## InCdGaF6 [P312]
PET-MAD-S 1.6 (machine-learned potential) results
lowest q = 0 optical phonon frequency ν_opt (minus sign if imaginary): 50.58 cm-1

## In3GaP3As [Pmm2], keeping the In3GaP3Sb lattice
hybrid DFT (HSE06) results
computed bandgap: 0.8 eV

## TaNbPdNi [P4mm]
RPA@r2SCAN results
ΔHf: -0.3 eV/atom

## Ta2TiWSi4 [Pmm2]
OFR2 results
density of electronic states g(E) within roughly 0.2 eV on either side of the Fermi level: 0.426 states/eV per atom

## hexagonal cadmium(II) selenide, (10-10) biaxial strain, ε = -1%
DFT-PBEsol results
lowest q = 0 optical phonon frequency ν_opt (minus sign if imaginary): 31.43 cm-1

## ZrNbGaC [P-6m2]
hybrid DFT (HSE06) results
ΔHf: -0.8 eV/atom

## IrGe2 [Fm-3m]
MACE-MPA-0 (machine-learned potential) results
volume per atom: 18 Å³ per atom

## MgAuAl [Cmcm]
PET-OMAD-S (machine-learned potential) results
ΔHf: -0.4 eV/atom

## BeZn4Te5 [R3m]
DFT-PBEsol results
volume per atom: 27 Å³ per atom

## molybdenum diphosphide [Cmc21]
r2SCAN+rVV10 results
volume per atom: 15 Å³ per atom

## YAu3Ge [P4mm]
DFT-PBEsol results
lowest q = 0 optical phonon frequency ν_opt (minus sign if imaginary): 58.11 cm-1

## TlTeO3F [P21/m]
DFT-PBEsol results
harmonic average of the effective mass of holes over crystal directions: 1.128 m0
max. Γ phonon freq. (computed cell): 749.0 cm-1

## Ti2Sn3C5 [R3m]
DFT-PBEsol results
volume per atom: 15 Å³ per atom

## W2C3 [P63/mmc]
HSE06+D3(BJ) results
ΔHf: 0.5 eV/atom

## chalcopyrite CuGaTe2 [I-42d]
MS1 results
volume per atom: 27 Å³ per atom

## ZrSb2O6F2 [P-3m1]
r2SCAN+D3(BJ) results
remark: doubtful
harmonic average of the effective mass of holes over crystal directions: 2.785 m0